Calculated properties

compound  case  functional  remark  segregation energy relative to the most stable bulk Ru site (negative = bound) [eV]
interstitial C at the asymmetric 53° (12 -10 -2 3)/(-4 -6 10 13) grain boundary in hcp Ru  position 2 in the MLIP stability order of 123 sites (most stable = 1), coverage of 0.77 solute atoms per nm²  GGA-PBEsol  not checked against measurements  -1.54